{"formula": "TeSe3O", "sg": "P1", "case": "N on Se's site", "xc": "the study of a defect (r²SCAN+rVV10, against HSE06's band edges, with one trapped carrier's self-interaction removed)", "defect formation energy for a midgap Fermi level, minimized over the allowed atomic chemical potentials [eV]": 2.70}
{"formula": "zinc-blende ZnO", "case": "N_O defect", "xc": "the study of a defect (r²SCAN, against HSE06's band edges)", "defect formation energy for a midgap Fermi level, minimized over the allowed atomic chemical potentials [eV]": 2.37}
{"formula": "SnGe4Te4Se", "sg": "R3m", "case": "Ag_Sn defect", "xc": "the study of a defect (r²SCAN, against HSE06's band edges)", "defect formation energy for a midgap Fermi level, minimized over the allowed atomic chemical potentials [eV]": -0.20}
{"formula": "γ-Y2Si2O7", "case": "Ni_i defect", "xc": "the study of a defect (r²SCAN, against HSE06's band edges)", "defect formation energy for a midgap Fermi level, minimized over the allowed atomic chemical potentials [eV]": 2.77, "formation energy of the interstitial with the Fermi level at midgap, referenced to the pure element [eV]": 2.77}